Calculated properties

At the DFT-r2SCAN level, WHfO4 (Pmn2_1) (remark: doubtful: it includes the strain energy of another functional's geometry) shows an enthalpy of formation of -2.73 eV atom⁻¹.
At the DFT-HSE06 level, a film with its surfaces parallel to the (010) planes of KO3Cl (about 11 Å thick, with S for the outermost O) shows a conduction band minimum below the vacuum level of 2.35 eV.
According to DFT (LDA), Zn5MgO6 (R3) has an enthalpy of formation of -1.83 eV atom⁻¹.
At the PET-OMAD-S (machine-learned potential) level, an indium substitutional on aluminum in AlGa3P3As (Amm2) (1 in 4) shows a ΔE_sub of 0.84 eV.
According to DFT-PBE, a neutral zinc-site vacancy in zinc silicon nitride (P3m1) (36-atom cell, from the pure elements) has a formation enthalpy of 3.05 eV.
According to DFT-r2SCAN, rock-salt potassium fluoride has a maximum zone-centre phonon frequency ω_max of the modelled cell of 211.3 1/cm.
At the DFT-PBEsol level, a (100) slab of ordered W0.5Mo0.5Si2 (C2/m) (15.6 Å film) shows a work function φ of 4.52 eV.
According to DFT-PBEsol, Sn2Sb2Te5 (Cm) has a calculated gap between the highest occupied and lowest unoccupied levels of 0.000 eV.
According to DFT-r2SCAN, a (100) slab of Zn2CdTe3 (I-4m2) (11.0 Å film) has a conduction band minimum below the vacuum level of 3.47 eV.
At the DFT-PBE level, a (111) slab of silver (16.8 Å film) shows a surface energy γ of 0.73 J m-2. Measurements on Ag (Fm-3m) find a mean surface energy of 1.14 J/m² (crystal-vapour).
At the DFT-PBEsol level, Cd substituting for Al in B2 RuAl (Pm-3m) (1 in 16) shows a DOS within ~0.4 eV of EF of 0.807 states/eV per atom.
At the DFT-r2SCAN level, GaIn2Pt3La3 (Amm2) shows an average distance d_avg from Ga to the 12 nearest atoms of 3.147 angstrom.
According to DFT-PBE, a (010) slab of NbTa2CN2 (Amm2) (13.8 Å film) has an avg. NN distance rNN of 2.072 angstrom, a slab thickness d between the centres of the outermost atoms of 12.92 angstrom and a separation of the closest pair of atoms of 1.970 angstrom.
According to rev-vdW-DF2, a sheet of SnSO4 (Pnma) (2 layers) has a calculated band-gap energy of 3.84 eV.
According to DFT-r2SCAN, a neutral hafnium-site vacancy in zinc-blende hafnium carbide (32-atom cell) (remark: doubtful: the moment doesn't fit the electron count, so bands are partly filled on this k-mesh) has a calculated gap between the highest occupied and lowest unoccupied levels of 0.000 eV.
According to vdW-DF, a (010) slab of AuLa (Cmcm) (11.4 Å film) has a DOS within ~0.2 eV of EF of 1.120 states/eV per atom.
According to DFT-PBEsol, a (11-20) slab of chromium(II) selenide (P6_3/mmc) (7.4 Å film) (remark: not the ground state) has a calculated band-gap energy of 0.00 eV.
At the DFT-PBE level, a neutral Ga-on-As antisite (site 3 of 3) in Ga2Al2PAs3 (P1) (32-atom cell, from the pure elements) shows a formation enthalpy of 2.87 eV.
At the SevenNet-l3i5 (machine-learned potential) level, a (010) slab of ordered WGe0.5Si1.5 (Amm2) (4.6 Å film) shows a surface energy γ of 1.23 J m-2.
According to DFT (LDA), a two-dimensional (2D) nanosheet of Bi2MnSe2Te2 (R3m) (1 layer) (remark: doubtful) has a valence band maximum below the vacuum level of 5.39 eV.
At the DFT-PBEsol level, a (001) slab of Co2Fe2Mn (Immm) (6.1 Å film) (remark: doubtful) shows a magnetic moment of 1.04 μB per atom.
According to EAM (force field), the (100) surface of WMo5 (C2/m) (15.4 Å film) has a surface energy γ of 2.55 J m-2.
At the DFT-PBEsol level, a (001) slab of α-iron (18.5 Å film) (remark: doubtful: it includes the strain energy of another functional's geometry) shows a surface energy γ of 3.03 J m-2. Measurements on Fe (Im-3m) find a mean surface energy of 2.1 J/m² (generally measured just below the melting point).
At the DFT-PBE level, zinc-blende SiGe (F-43m) shows an enthalpy of formation of 0.03 eV atom⁻¹.